GaAlO3 (R3c) by PBE -> harmonic average of the effective mass of holes over crystal directions 1.535 mₑ
InScO₃ (R32) by PBEsol -> harmonic average of the effective mass of holes over crystal directions 1.363 mₑ
ordered SrHf₀.₅Zr₀.₅O₃ (Pmm2), at p = 9 GPa by PBEsol (remark: doubtful) -> harmonic average of the effective mass of holes over crystal directions 1.257 mₑ
SnTiBa₂O₆ (P4/mmm) by PBE (remark: doubtful) -> harmonic average of the effective mass of holes over crystal directions 1.305 mₑ
vaterite calcium carbonate (Ama2 model) by SCAN (remark: doubtful) -> harmonic average of the effective mass of holes over crystal directions 2.923 mₑ
Hf3ZrO8 (Amm2), on the lattice of Hf3TiO8 by LDA -> harmonic average of the effective mass of holes over crystal directions 1.125 mₑ
ordered TiGe₀.₅Si₀.₅O₄ (C2/m), in the unit cell of Sn₂GeSiO₈ by PBEsol -> harmonic average of the effective mass of holes over crystal directions 1.711 mₑ
cesium strontium bromide (Cm) by LDA (remark: doubtful) -> harmonic average of the effective mass of holes over crystal directions 1.549 mₑ
ordered CsI₀.₅Br₀.₅ (Fm3̄m) by RPBE (remark: doubtful) -> harmonic average of the effective mass of holes over crystal directions 1.130 mₑ
α-trizinc divanadate, (100) plane strained biaxially by +2.4% by PBE (remark: doubtful) -> harmonic average of the effective mass of holes over crystal directions 1.563 mₑ
Ti₂PbSrO₆ (I4̄2m), (001) plane strained biaxially by -0.5% by PBEsol -> harmonic average of the effective mass of holes over crystal directions 0.989 mₑ, E_strain 0.690 meV atom⁻¹, average in-plane stress (tensile positive) -1.584 GPa
Sn₅CdO₆ (Cm) by PBE+D3(BJ) -> harmonic average of the effective mass of holes over crystal directions 1.074 mₑ